L10 NiPd [P4/mmm]; DFT (PBE) (remark: doubtful: the cell and its end members may not have kept one structure); ΔH$_{mix}$ from the Fm$\bar{3}$m end members Ni and Pd 44.12 meV per atom